Calculations on the BaSn$_2$ (01-11) surface (P-3m1) with the study of adsorption in BEEF-vdW (on RPBE's structures) yield a standard deviation σ$_{BEEF}$ of the binding energy of adsorbed OOH of 0.39 eV.